Crystal & Space group & System & Theory & Theoretical band gap [eV] & experiment \\
\hline
Sc4Pt2CuZn & R-3m & - & r2SCAN & 0.0 & - \\
hexagonal Au2Ag7 & P-62m & (10-10) face, 13.7 Å film & HSE06 & 0.0 & - \\
ZnAs2 & P43212 & - & HISS & 2.0 & ZnAs2 (P21/c): band gap 0.92 eV \\
monoclinic Au2CuSn4 & C2/m & (0 0 1) face, 17.6 Å film & HSE06 & 0.0 & - \\
Ba4IrS6 & R-3c & - & AM05 & 0.0 & - \\
rhombohedral In3Se2 & R-3m & (10-11) face, 3.5 Å film & HSE06 & 0.0 & - \\
tetragonal ScZrRuCo & P4mm & (1 1 0) face, 9.0 Å film & HSE06 & 0.0 & - \\
Al7P4As3 & R3 & - & HSE06 & 2.2 & - \\